{"formula": "BeCd2Mg3S3Te3", "sg": "#8", "xc": "DFT (PBEsol)", "orientationally averaged effective hole mass (harmonic average) [m₀]": 0.653, "median energy of optical transitions [eV]": 5.136, "formation energy referenced to the Cm phases of Cd5BeS3Te3 and Mg5BeS3Te3 [meV atom⁻¹]": 28.93}
{"formula": "rock salt TiC", "sg": "#225", "case": "Cr replacing Ti, with 6.25% chromium", "xc": "HISS", "average DOS within approximately ±0.4 eV of the Fermi level [states/eV per atom]": 0.196}
{"formula": "RhSrAs", "sg": "#198", "xc": "DFT (r2SCAN)", "heat of formation [eV/atom]": -1.01}
{"formula": "Ni8PtFeMn2", "sg": "#8", "xc": "DFT (PBEsol)", "magnetization M [μ_B/atom]": 1.20}
{"formula": "MoTa4", "case": "thin (100)-oriented layer, slab thickness ca. 11 Å, Miller indices {210} referred to the underlying cubic lattice", "xc": "hybrid DFT (HSE06)", "vacuum work function [eV]": 4.03}
{"formula": "AgCd2AlSe4", "sg": "I-42m", "case": "neutral Se vacancy, 32-atom cell", "xc": "hybrid DFT (HSE06)", "calculated largest energy gap near the Fermi level [eV]": 2.029, "calculated E_LUMO − E_HOMO [eV]": 2.029}
{"formula": "SiTe", "sg": "#164", "case": "two-dimensional (2D) nanosheet, 4 ML", "xc": "MS-PBEl", "average DOS within approximately ±0.2 eV of the Fermi level [states/eV per atom]": 0.114}
{"formula": "GaPt9Hf2", "sg": "#123", "case": "neutral Pt vacancy defect (site 2 of 4), supercell of 24 atoms", "xc": "HISS", "average DOS within approximately ±0.4 eV of the Fermi level [states/eV per atom]": 0.284}